Computed values

Q: What does LAK on r2SCAN geometries give for a Ga atom (bonded to 4 O; 3.72 Å from the defect) at an O vacancy holding one H (charge +1; as H on metal; the missing O was bonded to 2 Ga and 2 Zn; nearest metals Zn at 1.7 Å, Ga at 1.7 Å, Ga at 2.3 Å, Zn at 2.6 Å and Zn at 3.6 Å) in amorphous form of InGaZnO4 (remark: such values missed their lab check; a learned potential made the glass)?
A: The NQCC C_Q for Ga-71 is -23.7 MHz.

Q: What does harmonic transition-state theory on rev-vdW-DF2 give for Al(C2H5)Cl(ads) → AlCl(ads) + C2H5(ads) on Al3Ti(110) with Al termination (remark: this method missed its lab check on barriers)?
A: The lg(k_fwd/s⁻¹) at 200 °C is 8.2, the lg(k_fwd/s⁻¹) at 300 °C is 8.9, the lg(k_fwd/s⁻¹) at 400 °C is 9.4 and the lg(k_rev/s⁻¹) at 300 °C, site-normalised, unit coverages is 12.4.

Task: estimate the r2SCAN+rVV10 result for HfO2 in the monoclinic P21/c phase with cation-site fractions of 6.25% Y and 3.12% Si and a compensating O-site vacancy fraction of 1.56% (fully relaxed Hf29Y2SiO63 supercell, one special quasi-random structure).
Answer: effective coordination number of oxygen 3.2 and average bond length lav of O 2.096 Å

As measured, YIr4B4 (P42/n) has a = 7.547, c = 3.98 Å (NdCo4B4 type, X-ray diffraction).
Task: estimate the DFT-r2SCAN result for YIr4B4 (space group P4_2/n).
Answer: unit-cell edge length a 7.605 Å and c 3.960 Å

Q: What does DFT-r2SCAN give for Au on Si's site next to interstitial H in diamond cubic Si (space group Fd-3m) (net spin 1 μB at charge +1 and 2 μB at charge 0) (remark: the spin is unsure; such energies were too low in their lab check)?
A: The vertical emission energy for radiative electron capture at charge state +1 is 0.63 eV, the vertical absorption energy for exciting an electron from the defect at charge 0 to the conduction band is 0.73 eV and the E_abs for hole photoemission to the valence band from q = +1 (vertical) is 0.15 eV.

Task: estimate the DFT-r2SCAN result for an O atom (bonded to 1 In, 1 Ga and 1 Zn at 1.90 to 2.05 Å) in amorphous indium gallium zinc oxide with an atomic ratio of In:Ga:Zn = 2:1:1 (sample 3, generated by quenching, no defect introduced) (remark: such values missed their lab check; a learned potential made the glass).
Answer: NQCC C_Q for ¹⁷O 5.76 MHz and EFG asymmetry parameter η 0.19

Task: estimate the r2SCAN-D4//ωB97X-D3(BJ) result for the gas-phase EI fragmentation pathway BClI + e⁻ → BI + Cl⁺ + 2e⁻ (remark: not checked against measurements).
Answer: reaction threshold energy from thermochemistry at 0 K 17.13 eV

Task: estimate the rev-vdW-DF2 result for HF adsorbed on Ru(0001) precovered with 1 ML H in fcc hollows (0.99 intact molecules per nm²) (remark: not checked against measurements).
Answer: adsorption energy E_ads (negative = exothermic) -0.13 eV

Task: estimate the DFT-r2SCAN result for a singly coordinated O with a dangling bond, bonded to one Si, near the SiO2/Si(001) interface, interface model 2 (3.4 Å into the amorphous SiO2 from interface 2, total charge 0, reaction: O-H + H′2 → O-H′ + HH′) (remark: one path at one site in one model; the same calculation in HSE06 missed its lab check).
Answer: energy of the reaction's starting structure, taking the isolated uncharged passivated site plus H2 in vacuum as zero 0.34 eV, energy of the activated complex (ref. charge-neutral passivated site alone and free H2) 2.89 eV and relative energy of the final state (zero = neutral passivated site alone + H2 gas) 0.31 eV

Task: estimate the r2SCAN on r2SCAN+rVV10 geometries result for a surface W atom (bonded to H and 10 W, and to C of the adsorbate; level with the adsorbate-free surface's top heavy atom; one of 3 alike) beside reacted AlMe3 (split into CH3Al (on W) and 2 × CH3 (on W)) on adsorbate-free W (110) facet (at a coverage of 0.88/nm²) (remark: other products may be lower).
Answer: ground-state Bader charge of W 0.12 e and Bader charge on core-ionised W, counting the hole's positive charge -0.46 e

Q: What does rev-vdW-DF2 give for atomic F adlayer on Si-terminated CoSi2(111) (A = 1.12 nm²) (remark: the surface itself rearranges; the thin slab's top layer has slid)?
A: The surface work function at 8.1 adsorbates/nm² is 7.00 eV and the average net Bader charge on each adsorbate at 8.1 nm^-2 is -0.84 e.

Task: estimate the DFT-HSE06 result for tungsten at the hafnium position in ferroelectric orthorhombic hafnium oxide (lowest-energy configuration for each charge state) (remark: the supercell may bias an open shell's anisotropy; not checked against measurements).
Answer: (+2/+1) charge transition level above the VBM at -1.5% hydrostatic volume change 2.988 eV, (+2/+1) charge transition level above the VBM at +1.5% hydrostatic volume change 3.023 eV, (+2/+1) charge transition level above the VBM at -2% biaxial strain in the (001) plane 2.942 eV, (+2/+1) charge transition level above the VBM at -1% strain under uniaxial stress along [100] 2.950 eV and (+2/+1) charge transition level above the VBM at +1% strain under uniaxial stress along [100] 3.051 eV

Q: What does r2SCAN+rVV10 give for a wurtzite Al0.67Sc0.33N(0001) capacitor with short-circuited Al(111) electrodes (8 cation planes thick, ordered alloy with zigzag chains of the rarer cation, fcc Al strained to fit the film, abrupt single-domain model, with 1/3 H added for each outermost cation at its top interface, polarized away from the top interface, planes counted from the interface that the polarization points away from) (remark: not checked against measurements; an electrode reconstructed)?
A: The mean Bader charge per cation in cation plane 7 is 2.23 e and the mean Bader charge per cation in cation plane 8 is 2.05 e.

Q: What does DFT-HSE06 give for a complex of oxygen at the nitrogen position and an interstitial fluorine atom in gallium nitride (GaN) (charge +1, spin 1/2, about C1 symmetry, nucleus: F with 1 Ga at 1.84 Å, part of the defect, 2.18 Å from the atom with the most spin) (remark: this charge is never the stable one)?
A: The net unpaired spin inside the atomic Voronoi polyhedron is 0.060 electrons, the site-projected net spin of s character (PAW sphere) is 0.003 electrons and the Np↑ − Np↓ in the atom's PAW sphere is 0.051 electrons.

Q: What does LAK + Boltzmann transport with a constant mean free path give for Y3Ru (space group Pnma) (r2SCAN-optimized geometry with lattice parameters c < a < b) (remark: the same calculation in r2SCAN missed its lab check)?
A: The ordinary RH (B ∥ a, B → 0, 295 K) is -3.41 ×10⁻¹⁰ m³/C, the ordinary Hall coefficient R0 at 295 K in a weak field parallel to b (negative for electron-like carriers) is -7.43 ×10⁻¹⁰ m³/C, the ordinary part of the weak-field Hall coefficient at 295 K for H//c (RH < 0 if electron-like) is 6.66 ×10⁻¹⁰ m³/C and the low-field ordinary Hall constant at 295 K, averaged over field directions (positive if hole-like) is -1.39 ×10⁻¹⁰ m³/C.

Q: What does rev-vdW-DF2 give for Al(dmap)(CH3)2 adsorbed on Cu(111) (dmap: 1-dimethylamino-2-propoxide) (remark: this method missed its lab check on binding energies)?
A: The Gibbs free energy change on adsorption (harmonic) at 200 °C and 10 Pa is 0.42 eV, the Gibbs free energy change on adsorption (harmonic) at 300 °C and 10 Pa is 0.70 eV and the Gibbs free energy change on adsorption (harmonic) at 400 °C and 10 Pa is 0.98 eV.

Q: What does DFT (LDA) give for wurtzite AlN co-doped with Zn (4.17% of cation sites) and V (2.08% of cation sites) (zero pressure, single Al45Zn2VN48 SQS realization, lowest switching path found with all atoms free to move independently, 48 f.u.) (remark: not checked against measurements)?
A: The activation barrier for ferroelectric switching is 91.8 meV per formula unit.

Q: What does ωB97M-V//ωB97X-D3(BJ) give for the decomposition of gaseous CF3OCF3⁻ (loosely associated fragments) into neutral CF3OCF2 and the F⁻ anion (parent molecule: bis(trifluoromethyl) ether) (remark: not checked against measurements)?
A: The dissociation energy at 0 K is 2.27 eV.

Q: What does DFT (LDA) give for BaCeO3 (hexagonal, 4H polytype) (at equilibrium lattice parameters) (remark: not checked against measurements; the 4H hexagonal cell's phonons weren't tested)?
A: The energy with the perovskite phase taken as zero is 648.7 meV per formula unit.

Q: What does r2SCAN+rVV10 give for tetragonal-phase (P4mm) PbZr0.5Ti0.5O3(001) with SrO-terminated SrNbO3(001) top and bottom contacts shorted together (17 cation planes thick, ending in (Zr,Ti)O2, ordered alloy, cubic perovskite SrNbO3 strained to fit the film, abrupt single-domain model, planes counted from the interface that the polarization points away from) (remark: not checked against measurements)?
A: The out-of-plane component of the cation–anion relative polar displacement for cation layer 7 is 0.33 Å, the out-of-plane component of the cation–anion relative polar displacement for cation layer 8 is 0.44 Å, the out-of-plane component of the cation–anion relative polar displacement for cation layer 9 is 0.32 Å, the out-of-plane component of the cation–anion relative polar displacement for cation layer 10 is 0.44 Å, the out-of-plane component of the cation–anion relative polar displacement for cation layer 11 is 0.32 Å and the out-of-plane component of the cation–anion relative polar displacement for cation layer 12 is 0.43 Å.

Q: What does r2SCAN+rVV10//rev-vdW-DF2 give for the reaction C2H2* → 2 CH* on Si-terminated C54-TiSi2(111) (remark: the same calculation in rev-vdW-DF2 missed its lab check)?
A: The intrinsic activation energy of the surface step, from the adsorbed reactant is 1.28 eV and the transition-state energy relative to the gas-phase reactant is -1.33 eV.

Q: What does transition-state theory on ωB97M-V//r2SCAN+rVV10 give for the reaction O-H* + Zr(NMe2)4 → O-Zr(NMe2)3* + HNMe2 (Zr(NMe2)4 = tetrakis(dimethylamido)zirconium) at a full inhibitor layer of bis(dimethylamino)dimethylsilane (bound by SiMe2(NMe2)2 + H* → SiC4H12N* + C2H7N; 2.1 per nm²) on amorphous SiO2 with 4.1 OH per nm² (1.45 nm² cell, gas at 10 Pa) (remark: not checked against measurements; one patch of a glass that a learned potential made; the slab has a lower form; with estimated vibrations)?
A: The Arrhenius activation energy of the reaction from the adsorbed state at 250 °C is 0.41 eV, the log10 of the first-order rate constant for reaction of the adsorbed species, in s⁻¹, at 250 °C is 6.0, the log10 kr (reverse reaction, kr in s⁻¹) at 250 °C is 1.7, the decadic logarithm of the rate constant for release of the gaseous product from the surface in s⁻¹ at 250 °C is 12.8 and the log10 of the fraction of impinging molecules that react at 250 °C is -6.2.

Q: What does ωB97M(2)//PBE0-D3(BJ) give for the gas-phase reaction Mg(OSiMe3)2 → Mg(OSiMe3) + OSiMe3 (remark: not checked against measurements)?
A: The bond dissociation enthalpy, ΔH_298 is 468.6 kJ mol⁻¹.

Task: estimate the DD-PBE0 on HSE06 geometries result for an interstitial hydrogen atom in zincblende SiGe (an ordered alloy, charge 0, spin 1/2, about C3v symmetry, nucleus: Si with 4 Ge at 2.40 to 2.41 Å, 6.11 Å from the atom with the most spin, mean of 3 alike) (remark: this charge is never the stable one; probably depends on the cell's size; sensitive to the k-mesh).
Answer: net unpaired spin inside the atomic Voronoi polyhedron 0.009 electrons

Q: What does LAK on r2SCAN geometries give for an O atom (bonded to 2 In and 1 Ga; 2.90 Å from the defect) at interstitial H (charge +1; as a hydroxyl; nearest metals Ga at 2.5 Å, In at 2.7 Å, Ga at 2.9 Å, Ga at 3.2 Å and In at 3.2 Å) in amorphous In-Ga-O with In:Ga = 3:1 (remark: such values missed their lab check; a learned potential made the glass)?
A: The NQCC C_Q for ¹⁷O is 4.59 MHz.

Q: What does r2SCAN on r2SCAN+rVV10 geometries give for V-doped 2H-MoSe2 (P63/mmc) with 2% of Mo sites substituted (3.2×10²⁰ cm⁻³) (bulk layered compound, periodic impurities in the neutral charge state, lattice vectors from r2SCAN+rVV10 before doping, SOC off) (remark: not checked against measurements)?
A: The energy of the conduction valley at 0.25 of the way from K to H relative to the band edge (undoped host) is 0.179 eV, the change on doping in the energy of the conduction valley at 0.25 of the way from K to H relative to the band edge is -0.011 eV, the depth of the valence valley at K below the valence band edge (undoped host) is 0.323 eV and the change on doping in the depth of the valence valley at K below the valence band edge is -0.041 eV.

Q: What does DFT-HSE06 give for a complex of lithium at the zinc position and a zinc vacancy in zinc oxide (ZnO) (lowest-energy configuration for each charge state) (remark: the pair may not be bound; an unsure charge correction; not checked against measurements)?
A: The relaxation volume for q = -3, EF at the VBM is 1.6 Å3 and the relaxation volume in charge state -3 with the Fermi level at the conduction band minimum is -6.2 Å3.

Task: estimate the transition-state theory on optB88-vdW//r2SCAN+rVV10 result for MoO2Br2 adsorbed on native oxide of molybdenum, modeled as amorphous MoO3 with 4.1 OH per nm² (supercell area of 1.46 nm²) (remark: not checked against measurements; one patch of a glass that a learned potential made).
Answer: kB T² d ln k_des/dT for molecular desorption at 250 °C 0.88 eV, common logarithm of k_des in s⁻¹ for the molecularly adsorbed species leaving intact at 150 °C 7.2, common logarithm of k_des in s⁻¹ for the molecularly adsorbed species leaving intact at 250 °C 9.2, common logarithm of k_des in s⁻¹ for the molecularly adsorbed species leaving intact at 350 °C 10.6 and common logarithm of k_des in s⁻¹ for the molecularly adsorbed species leaving intact at 450 °C 11.5

Q: What does DFT-r2SCAN give for an O atom (bonded to 3 In and 1 Zn; 3.69 Å from the defect) at interstitial H (charge +1; as a hydroxyl; nearest metals Ga at 2.4 Å, Ga at 2.7 Å, In at 2.7 Å, Zn at 2.8 Å and Ga at 2.9 Å) in amorphous indium gallium zinc oxide with an atomic ratio of In:Ga:Zn = 2:3:1 (remark: not checked against measurements; a learned potential made the glass; without the cell's charged background, about 0.2 eV higher per unit of positive charge; with the core hole its sign may differ)?
A: The O 1s BE shift (initial state only) vs. mean O BE of the defect-free film is 0.61 eV and the O 1s binding energy shift in the initial-state approximation, relative to the same atom without the defect is 0.05 eV.

Q: What does DFT-r2SCAN give for an O atom (bonded to 1 In, 1 Ga and 1 Zn; 2.93 Å from the defect) at an O vacancy holding one H (charge +1; as H on metal; the missing O was bonded to 2 In, 1 Ga and 1 Zn; nearest metals In at 2.1 Å, In at 2.3 Å, Ga at 2.3 Å, Zn at 3.0 Å and Zn at 3.4 Å) in amorphous indium gallium zinc oxide with an atomic ratio of In:Ga:Zn = 2:1:3 (remark: not checked against measurements; a learned potential made the glass; without the cell's charged background, about 0.2 eV higher per unit of positive charge; with the core hole its sign may differ)?
A: The O 1s BE shift (initial state only) vs. mean O BE of the defect-free film is 0.19 eV and the O 1s binding energy shift in the initial-state approximation, relative to the same atom without the defect is 0.04 eV.

Task: estimate the RPBE//PBE0-D3(BJ) result for the gas-phase reaction cyclo[C(CH2CH3)(SiCl3)CHCHCHCH] → EtCp + SiCl3 (remark: not checked against measurements).
Answer: heat of reaction, ΔH, at 298 K 209.7 kJ mol⁻¹

Q: What does transition-state theory on r2SCAN+rVV10 give for HfCl4 adsorbed on a full inhibitor layer of acetic acid (bound by AcOH + OH* → C2H3O2* + H2O; 3.9 per nm²), less one molecule per cell, on a-Ta2O5 with a surface OH coverage of 4.7 per nm² (1.27 nm² slab cell, gas phase at 10 Pa) (remark: not checked against measurements; one patch of a glass that a learned potential made; the slab has a lower form; with estimated vibrations)?
A: The log10 of the equilibrium fractional coverage by the intact molecule at 250 °C, ignoring reactions is 0.0.